DFT results

compound & space group & system & functional & remark & enthalpy of formation [eV/atom] & experiment \\
\hline
Nb$_2$NiAl$_3$ & R$\bar{3}$m & - & DFT (r2SCAN) & - & -0.57 & - \\
Ni$_2$AuIn & P4/mmm & - & MACE-MPA-0 (machine-learned potential) & - & -0.08 & - \\
Ag$_2$FeSe$_2$O$_6$ & R$\bar{3}$m & - & OFR2 & not the ground state; doubtful: it includes the strain energy of another functional's geometry & -0.63 & - \\
HgZnSeTe & Cc & - & DFT (r2SCAN) & - & -0.45 & - \\
CaAu$_4$Sn & F$\bar{4}$3m & - & hybrid DFT (HSE06) & doubtful: it includes the strain energy of another functional's geometry & -0.40 & - \\
Fe2Ni9Pb & P4/mmm & - & hybrid DFT (HSE06) & - & -0.12 & - \\
Hf$_3$TiBi$_2$As$_2$ & P$\bar{3}$m1 & ordered P$\bar{3}$m1 structure with 0% unlike-atom pairs & DFT (PBEsol) & - & -0.67 & - \\
ZnY$_2$Pd$_3$ & P4/mmm & - & r2SCAN+SOC & - & -0.76 & - \\
RuCu2 & Cmcm & - & AM05 & - & 0.29 & - \\
TaMo$_2$Te$_6$ & P$\bar{6}$m2 & - & hybrid DFT (HSE06) & doubtful: it includes the strain energy of another functional's geometry & -0.36 & - \\
Ni$_3$AuSn$_2$ & P3m1 & - & DFT (PBEsol) & - & -0.17 & - \\
YAlCl$_6$ & C2 & - & DFT (PBEsol) & doubtful: it includes the strain energy of another functional's geometry & -2.08 & - \\
Zn$_2$P$_2$O$_7$ (zinc diphosphate) & P2$_1$/c & - & DFT (r2SCAN) & - & -2.18 & Zn2P2O7 (C2/c): formation enthalpy = -600 kcal/mol (single crystal, 298.15 K) \\
Ca3TaTi2O9 & P-3m1 & - & DFT-LDA & doubtful: it includes the strain energy of another functional's geometry & -3.63 & - \\
CdSbSe$_2$I & C2/m & - & hybrid DFT (HSE06) & - & -0.50 & - \\
La8Cu2Ag & C2/m & - & PET-MAD-S 1.6 (machine-learned potential) & - & -0.07 & - \\
Ba$_3$MgTa$_2$S$_9$ & P$\bar{3}$m1 & - & MACE-MPA-0 (machine-learned potential) & - & -1.47 & - \\
CsAgAu$_2$Se$_2$ & C2/c & - & hybrid DFT (HSE06) & - & -0.58 & - \\
Cs$_2$MnF$_4$ (cesium tetrafluoromanganate(II)) & I4/mmm & - & DFT (r2SCAN) & - & -3.00 & - \\
Ti2Cr & I4/mmm & - & hybrid DFT (HSE06) & doubtful: it includes the strain energy of another functional's geometry & 0.41 & - \\
CaCd2O3 & Cmmm & - & DFT (r2SCAN) & - & -1.58 & - \\
Li$_6$AsBi & P$\bar{6}$m2 & - & DFT (PBEsol) & - & -0.61 & - \\
Zr$_8$Co$_4$SnSb$_3$ & Cm & - & hybrid DFT (HSE06) & doubtful: it includes the strain energy of another functional's geometry & -0.45 & - \\
Ti$_2$CrRuN$_4$ & P3m1 & - & RPA@r2SCAN & - & -0.68 & - \\